| Compound | Space group | Case | Method | Remark | Result | experiment |
|---|---|---|---|---|---|---|
| TeSe2 | R-3m, No. 166 | two-dimensional crystal, 5-layer-thick film | rVV10 | - | IP 5.64 eV | - |
| orthorhombic CuGeO3 | Pmma | Mn substituting for Cu, 1 in 6 | rVV10 | not the ground state | net spin magnetisation per cell 8 μ_B; maximum atom-resolved spin moment 3.312 μ_B | - |
| Cd5S3Se2 | Immm, No. 71 | P_S defect (site 1 of 2), 1 in every 9 substituted | r2SCAN | - | substitution energy E_sub 2.42 eV | - |
| Y2ZnAl | P4/mmm | (110) surface, 10.0 Å film | r2SCAN | - | N(E) within ~0.2 eV of EF 0.849 states/eV per atom | - |
| LaScTa2O8 | P2 | - | PBEsol | doubtful | mh* (harmonic average over directions) 1.613 m_0 | - |
| Sn5CdTe6 | C2/m | - | HSE06 | - | calculated band-gap energy 0.00 eV | - |
| Sr2TiPd3As4 | P-4m2 | neutral Sr-on-Ti antisite, 40-atom cell, from the pure elements | PBEsol | - | formation energy E_f 0.41 eV | - |
| Mg2Cu3Si | P6_3/mmc, No. 194 | - | r2SCAN | - | unit-cell edge length a 4.979 Å; c-axis length 7.814 Å; density ρ 5.293 g cm⁻³; mean nearest-neighbour distance 2.561 Å; average nearest-neighbor distance around Mg (CN = 16) 2.912 Å | a = 5.014, c = 7.889 Å (MgZn2 type (C14), low-temperature phase) |
| Cd2ZnS3 | Cm, No. 8 | As_S defect (site 5 of 6), 1 in every 18 substituted | r2SCAN | - | net spin magnetisation per cell 1 μ_B; maximum atom-resolved spin moment 0.324 μ_B | - |
| Rb2CdGe | Cmcm, No. 63 | Sn_Ge defect, 1 in every 8 substituted | SG4 | doubtful: it includes the strain energy of another functional's geometry | substitution energy E_sub -0.33 eV | - |
| MoPAs | C2/m, No. 12 | - | PBEsol | - | K0 178 GPa | - |
| Cu3Zn | P63/mmc | - | r2SCAN | - | atomic volume 11.9 Å³ per atom | - |